Relaxed structures from a DFT study of these cases:
- the Cu-B pair (Cu on Ru's site and interstitial B) in Ru (P63/mmc); 96-site supercell
- Cu on Ru's site in Ru (P63/mmc); 96-site supercell
- interstitial B in Ru (P63/mmc); 96-site supercell

They can include metastable forms, forms that only their symmetry keeps from distorting, and reference structures, such as a clean host or a free molecule. Many lattices were held, and may come from another functional. Learned potentials proposed many of the starting structures, and made any amorphous part.

A supercell with Cu in place of Ru (1 Cu and 95 Ru atoms), relaxed in r2SCAN:
96
Lattice="10.8325 0 0 -5.4162 9.3812 0 0 0 12.8055" pbc="T T T"
Cu 0 1.564 1.067
Ru 2.715 1.563 1.067
Ru 5.416 1.563 1.067
Ru 8.118 1.563 1.067
Ru -1.357 3.914 1.067
Ru 1.357 3.914 1.067
Ru 4.061 3.908 1.067
Ru 6.771 3.908 1.067
Ru -2.707 6.255 1.067
Ru 0 6.256 1.067
Ru 2.707 6.255 1.067
Ru 5.416 6.255 1.067
Ru -4.059 8.594 1.067
Ru -1.353 8.599 1.067
Ru 1.353 8.599 1.067
Ru 4.059 8.594 1.067
Ru 1.346 0.787 3.214
Ru 4.065 0.782 3.201
Ru 6.768 0.782 3.201
Ru 9.487 0.787 3.214
Ru 0 3.118 3.214
Ru 2.707 3.127 3.195
Ru 5.416 3.127 3.204
Ru 8.125 3.127 3.195
Ru -1.356 5.474 3.201
Ru 1.356 5.474 3.201
Ru 4.063 5.472 3.204
Ru 6.77 5.472 3.204
Ru -2.707 7.815 3.201
Ru 0 7.818 3.203
Ru 2.707 7.815 3.201
Ru 5.416 7.819 3.195
Ru 0 1.564 5.334
Ru 2.709 1.561 5.332
Ru 5.416 1.564 5.338
Ru 8.123 1.561 5.332
Ru -1.353 3.911 5.332
Ru 1.353 3.911 5.332
Ru 4.059 3.907 5.334
Ru 6.773 3.907 5.334
Ru -2.708 6.254 5.338
Ru 0 6.254 5.334
Ru 2.708 6.254 5.338
Ru 5.416 6.258 5.334
Ru -4.06 8.6 5.332
Ru -1.355 8.6 5.334
Ru 1.355 8.6 5.334
Ru 4.06 8.6 5.332
Ru 1.355 0.781 7.47
Ru 4.061 0.783 7.47
Ru 6.772 0.783 7.47
Ru 9.478 0.781 7.47
Ru 0 3.128 7.47
Ru 2.706 3.126 7.47
Ru 5.416 3.127 7.47
Ru 8.127 3.126 7.47
Ru -1.354 5.471 7.47
Ru 1.354 5.471 7.47
Ru 4.062 5.472 7.47
Ru 6.77 5.472 7.47
Ru -2.71 7.818 7.47
Ru 0 7.818 7.47
Ru 2.71 7.818 7.47
Ru 5.416 7.821 7.47
Ru 0 1.564 9.606
Ru 2.709 1.561 9.608
Ru 5.416 1.564 9.602
Ru 8.123 1.561 9.608
Ru -1.353 3.911 9.608
Ru 1.353 3.911 9.608
Ru 4.059 3.907 9.606
Ru 6.773 3.907 9.606
Ru -2.708 6.254 9.602
Ru 0 6.254 9.606
Ru 2.708 6.254 9.602
Ru 5.416 6.258 9.606
Ru -4.06 8.6 9.608
Ru -1.355 8.6 9.606
Ru 1.355 8.6 9.606
Ru 4.06 8.6 9.608
Ru 1.346 0.787 11.726
Ru 4.065 0.782 11.739
Ru 6.768 0.782 11.739
Ru 9.487 0.787 11.726
Ru 0 3.118 11.726
Ru 2.707 3.127 11.745
Ru 5.416 3.127 11.736
Ru 8.125 3.127 11.745
Ru -1.356 5.474 11.739
Ru 1.356 5.474 11.739
Ru 4.063 5.472 11.736
Ru 6.77 5.472 11.736
Ru -2.707 7.815 11.739
Ru 0 7.818 11.737
Ru 2.707 7.815 11.739
Ru 5.416 7.819 11.745

A supercell with Cu in place of Ru and interstitial B (1 B, 1 Cu and 95 Ru atoms), relaxed in r2SCAN:
97
Lattice="10.8325 0 0 -5.4162 9.3812 0 0 0 12.8055" pbc="T T T"
B 0 0.109 0.094
Ru 2.739 1.579 1.08
Ru 5.416 1.556 1.069
Ru 8.094 1.579 1.08
Ru -1.364 3.932 1.071
Ru 1.364 3.932 1.071
Ru 4.058 3.908 1.068
Ru 6.775 3.908 1.068
Ru -2.696 6.244 1.067
Ru 2.696 6.244 1.067
Ru 5.416 6.237 1.079
Ru 0 6.255 1.069
Ru -3.978 8.534 1.121
Ru 3.978 8.534 1.121
Ru -1.36 8.598 1.068
Ru 1.36 8.598 1.068
Cu 0 1.736 1.157
Ru 1.354 0.79 3.232
Ru 4.065 0.783 3.207
Ru 6.768 0.783 3.207
Ru 9.478 0.79 3.232
Ru 2.706 3.13 3.199
Ru 5.416 3.126 3.199
Ru 8.126 3.13 3.199
Ru -1.354 5.473 3.209
Ru 1.354 5.473 3.209
Ru 4.061 5.467 3.207
Ru 6.772 5.467 3.207
Ru -2.693 7.805 3.233
Ru 0 7.821 3.205
Ru 2.693 7.805 3.233
Ru 5.416 7.812 3.219
Ru 0 3.14 3.251
Ru 0 1.565 5.334
Ru 2.712 1.563 5.333
Ru 5.416 1.564 5.338
Ru 8.12 1.563 5.333
Ru -1.358 3.916 5.344
Ru 1.358 3.916 5.344
Ru 4.06 3.907 5.334
Ru 6.772 3.907 5.334
Ru -2.707 6.249 5.342
Ru 2.707 6.249 5.342
Ru 0 6.254 5.336
Ru 5.416 6.253 5.333
Ru -4.06 8.599 5.337
Ru -1.35 8.601 5.337
Ru 1.35 8.601 5.337
Ru 4.06 8.599 5.337
Ru 1.356 0.783 7.468
Ru 4.066 0.783 7.466
Ru 6.766 0.783 7.466
Ru 9.476 0.783 7.468
Ru 0 3.133 7.468
Ru 2.707 3.132 7.465
Ru 5.416 3.129 7.471
Ru 8.125 3.132 7.465
Ru -1.354 5.473 7.473
Ru 1.354 5.473 7.473
Ru 4.062 5.472 7.469
Ru 6.77 5.472 7.469
Ru -2.706 7.817 7.468
Ru 0 7.819 7.471
Ru 2.706 7.817 7.468
Ru 5.416 7.82 7.465
Ru 0 1.578 9.59
Ru 2.728 1.579 9.563
Ru 5.416 1.563 9.599
Ru 8.105 1.579 9.563
Ru -1.357 3.914 9.605
Ru 1.357 3.914 9.605
Ru 4.058 3.913 9.605
Ru 6.775 3.913 9.605
Ru 5.416 6.25 9.579
Ru -2.706 6.254 9.598
Ru 0 6.257 9.611
Ru 2.706 6.254 9.598
Ru -4.051 8.593 9.59
Ru -1.351 8.601 9.602
Ru 1.351 8.601 9.602
Ru 4.052 8.593 9.59
Ru 1.432 0.821 11.672
Ru 4.058 0.789 11.736
Ru 6.774 0.789 11.736
Ru 9.4 0.821 11.672
Ru 0 3.145 11.72
Ru 2.707 3.122 11.743
Ru 5.416 3.128 11.735
Ru 8.125 3.122 11.743
Ru -1.355 5.473 11.736
Ru 1.355 5.473 11.736
Ru 4.068 5.476 11.737
Ru 6.764 5.476 11.737
Ru -2.691 7.805 11.725
Ru 0 7.824 11.736
Ru 2.691 7.805 11.725
Ru 5.416 7.755 11.704

A supercell with Cu in place of Ru and interstitial B (1 B, 1 Cu and 95 Ru atoms), relaxed in r2SCAN:
97
Lattice="10.8325 0 0 -5.4162 9.3812 0 0 0 12.8055" pbc="T T T"
Ru -1.456 3.86 1.001
Ru 1.456 3.86 1.001
Ru 0 6.354 1.009
Cu 0 1.542 1.052
Ru 2.724 1.565 1.065
Ru 5.416 1.56 1.065
Ru 8.108 1.565 1.065
Ru 4.062 3.903 1.066
Ru 6.771 3.903 1.066
Ru -2.732 6.27 1.053
Ru 2.732 6.27 1.053
Ru 5.416 6.253 1.066
Ru -4.057 8.599 1.069
Ru -1.347 8.598 1.067
Ru 1.347 8.598 1.067
Ru 4.057 8.599 1.069
B 0 4.668 2.131
Ru 1.345 0.786 3.22
Ru 4.063 0.781 3.203
Ru 6.77 0.781 3.203
Ru 9.487 0.786 3.22
Ru 2.728 3.113 3.206
Ru 5.416 3.13 3.206
Ru 8.105 3.113 3.206
Ru 4.06 5.477 3.205
Ru 6.772 5.477 3.205
Ru -2.71 7.813 3.203
Ru 0 7.838 3.216
Ru 2.71 7.813 3.203
Ru 5.416 7.818 3.197
Ru 0 3.01 3.276
Ru -1.447 5.524 3.26
Ru 1.447 5.524 3.26
Ru 2.711 1.56 5.335
Ru 5.416 1.564 5.333
Ru 8.121 1.56 5.335
Ru -1.363 3.904 5.349
Ru 1.363 3.904 5.349
Ru 4.062 3.906 5.339
Ru 6.77 3.906 5.339
Ru 5.416 6.257 5.337
Ru -4.057 8.599 5.336
Ru -1.355 8.603 5.337
Ru 1.355 8.603 5.337
Ru 4.058 8.599 5.336
Ru 0 1.538 5.372
Ru -2.725 6.264 5.371
Ru 0 6.265 5.351
Ru 2.725 6.264 5.371
Ru 1.358 0.778 7.476
Ru 4.062 0.783 7.469
Ru 6.771 0.783 7.469
Ru 9.474 0.778 7.476
Ru 0 3.126 7.471
Ru 2.71 3.124 7.471
Ru 5.416 3.127 7.47
Ru 8.123 3.124 7.471
Ru -1.356 5.473 7.473
Ru 1.356 5.473 7.473
Ru 4.065 5.472 7.473
Ru 6.767 5.472 7.473
Ru -2.71 7.822 7.473
Ru 0 7.821 7.469
Ru 2.71 7.822 7.473
Ru 5.416 7.821 7.472
Ru 0 1.56 9.604
Ru 2.71 1.558 9.603
Ru 5.416 1.564 9.6
Ru 8.122 1.558 9.603
Ru -1.355 3.91 9.604
Ru 1.355 3.91 9.604
Ru 4.064 3.908 9.601
Ru 6.769 3.908 9.601
Ru -2.712 6.257 9.602
Ru 0 6.255 9.604
Ru 2.712 6.257 9.602
Ru 5.416 6.259 9.606
Ru -4.06 8.599 9.609
Ru -1.357 8.602 9.603
Ru 1.357 8.602 9.603
Ru 4.06 8.599 9.609
Ru 1.347 0.785 11.722
Ru 4.064 0.78 11.734
Ru 6.769 0.78 11.734
Ru 9.486 0.785 11.722
Ru 0 3.108 11.707
Ru 2.727 3.112 11.705
Ru 5.416 3.128 11.731
Ru 8.105 3.112 11.705
Ru -1.366 5.481 11.721
Ru 1.366 5.481 11.721
Ru 4.067 5.474 11.732
Ru 6.766 5.474 11.732
Ru -2.711 7.82 11.735
Ru 0 7.833 11.703
Ru 2.711 7.82 11.735
Ru 5.416 7.82 11.75

A supercell with Cu in place of Ru and interstitial B (1 B, 1 Cu and 95 Ru atoms), relaxed in r2SCAN:
97
Lattice="10.8325 0 0 -5.4162 9.3812 0 0 0 12.8055" pbc="T T T"
Cu 0.03 1.581 1.118
Ru 2.712 1.562 1.07
Ru 5.396 1.57 1.1
Ru 8.117 1.576 1.089
Ru -1.356 3.914 1.072
Ru 1.355 3.913 1.07
Ru 4.06 3.908 1.071
Ru 6.769 3.912 1.073
Ru 2.704 6.234 1.1
Ru -2.71 6.253 1.062
Ru -0.004 6.252 1.071
Ru 5.418 6.252 1.073
Ru -4.059 8.595 1.072
Ru -1.358 8.597 1.071
Ru 1.342 8.593 1.083
Ru 4.069 8.587 1.089
Ru 1.353 0.783 3.223
Ru 4.06 0.781 3.205
Ru 6.767 0.783 3.203
Ru 9.487 0.787 3.22
Ru 0.001 3.125 3.223
Ru 2.706 3.126 3.196
Ru 5.414 3.13 3.207
Ru 8.126 3.13 3.195
Ru -1.356 5.474 3.2
Ru 1.353 5.471 3.205
Ru 4.064 5.469 3.207
Ru 6.772 5.473 3.205
Ru -2.708 7.815 3.2
Ru -0.003 7.816 3.202
Ru 2.708 7.814 3.203
Ru 5.42 7.818 3.195
Ru 0.006 1.567 5.328
Ru 2.712 1.564 5.334
Ru 5.415 1.566 5.338
Ru 8.124 1.565 5.331
Ru -1.35 3.916 5.332
Ru 1.356 3.912 5.334
Ru 4.059 3.907 5.335
Ru 6.772 3.911 5.33
Ru -2.706 6.255 5.337
Ru 0 6.252 5.329
Ru 2.71 6.251 5.338
Ru 5.419 6.254 5.33
Ru -4.054 8.6 5.332
Ru -1.356 8.601 5.329
Ru 1.354 8.599 5.333
Ru 4.063 8.598 5.331
Ru 8.129 3.147 7.429
Ru -0.012 7.811 7.437
Ru 5.436 7.812 7.429
Ru 1.36 0.784 7.465
Ru 4.059 0.784 7.465
Ru 6.763 0.788 7.453
Ru 9.49 0.788 7.451
Ru 0.005 3.131 7.465
Ru 2.707 3.127 7.472
Ru 5.414 3.131 7.466
Ru -1.35 5.472 7.467
Ru 1.354 5.469 7.465
Ru 4.065 5.469 7.466
Ru 6.77 5.472 7.466
Ru -2.707 7.821 7.467
Ru 2.71 7.808 7.453
Ru 8.126 1.674 9.541
Ru 4.159 8.545 9.541
Ru 0.02 1.575 9.593
Ru 2.71 1.559 9.606
Ru 5.394 1.576 9.588
Ru -1.36 3.912 9.61
Ru 1.351 3.912 9.606
Ru 4.06 3.908 9.604
Ru 6.779 3.909 9.604
Ru 2.708 6.228 9.588
Ru -2.708 6.254 9.598
Ru -0.001 6.261 9.605
Ru 5.42 6.261 9.604
Ru -4.062 8.593 9.61
Ru -1.349 8.595 9.605
Ru 1.273 8.553 9.554
B 8.16 0.021 10.696
Ru 1.344 0.785 11.721
Ru 4.061 0.786 11.739
Ru -0.003 3.117 11.721
Ru 2.705 3.125 11.746
Ru 5.411 3.123 11.737
Ru -1.356 5.472 11.739
Ru 1.357 5.47 11.739
Ru 4.056 5.47 11.737
Ru 6.766 5.47 11.738
Ru -2.709 7.816 11.739
Ru -0.021 7.805 11.749
Ru 6.668 0.834 11.794
Ru 9.579 0.84 11.835
Ru 8.123 3.153 11.759
Ru 2.702 7.703 11.794
Ru 5.438 7.803 11.759

A supercell with Cu in place of Ru and interstitial B (1 B, 1 Cu and 95 Ru atoms), relaxed in r2SCAN:
97
Lattice="10.8325 0 0 -5.4162 9.3812 0 0 0 12.8055" pbc="T T T"
Cu 0 1.563 1.08
Ru 2.718 1.565 1.071
Ru 5.409 1.561 1.071
Ru 8.109 1.556 1.082
Ru -1.355 3.926 1.082
Ru 1.377 3.926 1.105
Ru 4.061 3.907 1.071
Ru 6.754 3.918 1.106
Ru -2.71 6.262 1.071
Ru 0 6.26 1.07
Ru 2.705 6.256 1.072
Ru 5.417 6.256 1.071
Ru -4.059 8.59 1.071
Ru -1.354 8.599 1.061
Ru 1.349 8.597 1.07
Ru 4.059 8.57 1.105
Ru 1.348 0.786 3.213
Ru 4.064 0.781 3.201
Ru 6.764 0.781 3.2
Ru 9.488 0.785 3.217
Ru 0.002 3.117 3.217
Ru 2.711 3.126 3.201
Ru 5.412 3.126 3.207
Ru 8.125 3.127 3.198
Ru -1.357 5.478 3.2
Ru 1.357 5.48 3.206
Ru 4.062 5.472 3.205
Ru 6.769 5.477 3.207
Ru -2.706 7.817 3.201
Ru -0.002 7.819 3.202
Ru 2.703 7.811 3.206
Ru 5.419 7.816 3.201
Ru 0.002 1.563 5.328
Ru 2.713 1.562 5.329
Ru 5.413 1.563 5.335
Ru 8.121 1.56 5.33
Ru -1.353 3.913 5.33
Ru 1.356 3.914 5.332
Ru 4.06 3.908 5.335
Ru 6.77 3.909 5.333
Ru -2.709 6.257 5.335
Ru 0.002 6.257 5.331
Ru 2.71 6.253 5.339
Ru 5.416 6.257 5.335
Ru -4.059 8.596 5.329
Ru -1.355 8.6 5.333
Ru 1.352 8.596 5.331
Ru 4.059 8.595 5.332
Ru 1.37 0.772 7.435
Ru 6.756 0.772 7.434
Ru 8.118 3.131 7.447
Ru -1.353 5.49 7.434
Ru 4.061 0.785 7.467
Ru 9.48 0.77 7.453
Ru 0.011 3.132 7.453
Ru 2.709 3.127 7.466
Ru 5.413 3.128 7.465
Ru 1.358 5.474 7.466
Ru 4.063 5.472 7.476
Ru 6.768 5.475 7.465
Ru -2.711 7.817 7.467
Ru 0.002 7.817 7.466
Ru 2.709 7.813 7.466
Ru 5.417 7.817 7.466
Ru 8.032 1.516 9.545
Ru -1.359 4.013 9.545
Ru 0.093 1.51 9.552
Ru 2.706 1.557 9.609
Ru 5.419 1.559 9.6
Ru 1.375 3.923 9.595
Ru 4.06 3.905 9.605
Ru 6.753 3.919 9.589
Ru -2.703 6.254 9.6
Ru -0.005 6.254 9.604
Ru 2.707 6.255 9.602
Ru 5.419 6.258 9.605
Ru -4.057 8.605 9.609
Ru -1.354 8.599 9.603
Ru 1.351 8.604 9.604
Ru 4.06 8.574 9.595
B -1.347 2.341 10.691
Ru 1.366 0.775 11.742
Ru 4.065 0.784 11.738
Ru 2.709 3.134 11.745
Ru 5.42 3.132 11.737
Ru 1.36 5.472 11.739
Ru 4.063 5.472 11.738
Ru 6.767 5.466 11.737
Ru -2.709 7.815 11.738
Ru 0.001 7.817 11.737
Ru 2.711 7.813 11.739
Ru 5.411 7.814 11.745
Ru 9.486 0.663 11.793
Ru 6.745 0.77 11.751
Ru 0.107 3.18 11.793
Ru 8.028 3.183 11.809
Ru -1.357 5.5 11.751
